We ran r²SCAN-D4//rev-vdW-DF2 on solid Zr(C8H14NO2)2(OtBu)2 (C8H14NO2 has SMILES CC1(C)COC(C(C)(C)[O-])=N1) (molecular crystal, space group P21/c, 4 formula units per primitive cell, an ordered model of a disordered crystal) (remark: the same calculation in rev-vdW-DF2 missed its lab check on differences between like compounds) and found that its static sublimation energy (no vibrations) is 119.1 kJ/mol, its sublimation enthalpy at 298 K (estimated as the static energy minus 2RT) is 114.1 kJ/mol and its D4 dispersion part of the static sublimation energy is 84.1 kJ/mol.

When solid Ga(py)I3 (molecular crystal, space group P-1, 2 formula units per primitive cell) is calculated with PBE0-D4//rev-vdW-DF2 (remark: the same calculation in rev-vdW-DF2 missed its lab check on differences between like compounds), the static sublimation energy (no vibrations) is 134.1 kJ/mol, the sublimation enthalpy at 298 K is 128.9 kJ/mol and the D4 dispersion part of the static sublimation energy is 117.6 kJ/mol.

When the sublimation 1/2 Zn2(C9H18NO)2(Et)2(s) → ZnC11H23NO(g) (C9H18NO has SMILES CC1(C)CCCC(C)(C)N1[O-]) (crystalline molecular solid, C2/c symmetry, primitive-cell Z = 2) is calculated with r²SCAN-D4//rev-vdW-DF2 (remark: the same calculation in rev-vdW-DF2 missed its lab check on differences between like compounds), the static sublimation energy (no vibrations) is 125.5 kJ/mol and the sublimation enthalpy at 298 K (estimated as the static energy minus 2RT) is 120.6 kJ/mol.

When solid Ga(C7H9O2)3 (C7H9O2 has SMILES CC(=O)C1=C([O-])CCC1) (hypothetical P21/c molecular crystal with 4 formula units in the primitive cell, packing taken from the Al analog) is calculated with rev-vdW-DF2 (remark: this method missed its lab check on differences between like compounds; this functional's sublimation energies depend on the pseudopotentials), the static sublimation energy (no vibrations) is 189.4 kJ/mol, the sublimation enthalpy at 298 K (estimated as the static energy minus 2RT) is 184.5 kJ/mol, the energy to separate the crystal into unrelaxed molecules is 195.8 kJ/mol and the energy change of a free molecule on relaxing from its shape in the crystal is -6.4 kJ/mol.

We ran rev-vdW-DF2 on solid Nb(NEt2)5 (crystal of discrete molecules, P1, 3 f.u. per primitive cell) (remark: this method missed its lab check on differences between like compounds; this functional's sublimation energies depend on the pseudopotentials) and found that its static sublimation energy (no vibrations) is 139.8 kJ/mol, its sublimation enthalpy at 298 K (estimated as the static energy minus 2RT) is 134.8 kJ/mol, its energy to separate the crystal into unrelaxed molecules is 145.1 kJ/mol and its energy change of a free molecule on relaxing from its shape in the crystal is -5.3 kJ/mol.

We ran r²SCAN-D4//rev-vdW-DF2 on Mo(C6H6)(CO)3 in solid form (crystalline molecular solid, P21/m symmetry, primitive-cell Z = 2) (remark: the same calculation in rev-vdW-DF2 missed its lab check on differences between like compounds) and found that its static sublimation energy (no vibrations) is 107.4 kJ/mol, its sublimation enthalpy at 298 K is 100.4 kJ/mol and its D4 dispersion part of the static sublimation energy is 48.3 kJ/mol.